formula, symmetry, method, unit-cell edge length a [Å], density [g/cm^3], experiment
MgLiBi, F-43m, PBE, 6.557, 5.659, a = 6.76 Å (antifluorite type)